Simulation summary

HSE06 hybrid DFT gives the neutral v_O defect (site 2 of 2) in AgAsCaO4 (space group Cmcm) (28-atom supercell, elemental reference states) a defect formation enthalpy ΔH_f of 3.01 eV.
GGA-PBEsol gives AuLaO (space group P4/nmm) (remark: without LO-TO splitting) a highest optical phonon frequency at Γ of 446 cm⁻¹.
HISS predicts that paratellurite (tellurium(IV) oxide) has a calculated band gap of 4.65 eV. In experiments on it, the optical gap is 3.5 eV.
r2SCAN meta-GGA gives the (001) surface of HfMoGe (space group Pnma) (8.3 Å film) a work function φ of 4.36 eV.
HSE06 hybrid DFT predicts that the (010) surface of Rb2Na3Br5 (space group C2/m) (6.7 Å film) has a calculated band gap of 4.37 eV.
PET-OMAD-S (machine-learned potential) predicts that Pt5Cu4 (space group I4/mmm) has a formation energy from the elements of -0.09 eV atom⁻¹.
r2SCAN meta-GGA gives IrTa4 (space group I4/m) a volume of 17.2 Å3/atom.
HSE06 hybrid DFT predicts that the Rh_Te defect (3-fold site) in As2GeTe4 (space group R-3m) (on 1 of 16 sublattice sites) (remark: doubtful: it includes the strain energy of another functional's geometry) has a substitution energy E_sub of -0.66 eV.